rhombohedral Al<sub>3</sub>GaIn<sub>3</sub>Sb<sub>7</sub> (space group R3m) by PET-OMAD-S+D3(BJ) (machine-learned potential) → bulk modulus 51 GPa
cubic BaIn<sub>3</sub> (space group Pm-3m) by PET-MAD-S 1.6 (machine-learned potential) → bulk modulus 31 GPa